Ti3IrN [Pm-3m] | DFT (r2SCAN) | mean atomic volume 13.4 Å^3/atom
Al4La3 [Cmcm] | DFT (r2SCAN) | mean atomic volume 26.7 Å^3/atom
ZnRhAcCa [Amm2] | DFT (r2SCAN) | mean atomic volume 26.1 Å^3/atom
MgGaVO4 [P41] | r2SCAN+U | mean atomic volume 10.6 Å^3/atom
CrMoV2 [P4/mmm] | DFT (r2SCAN) | mean atomic volume 13.6 Å^3/atom
MnMgLa2Sr2O8 [Pmm2] | r2SCAN+U | mean atomic volume 13.2 Å^3/atom
AlAg3Ca4 [Pmm2] | DFT (r2SCAN) | mean atomic volume 27.1 Å^3/atom
InDy3S6 [Pnnm] | DFT (r2SCAN) | mean atomic volume 21.3 Å^3/atom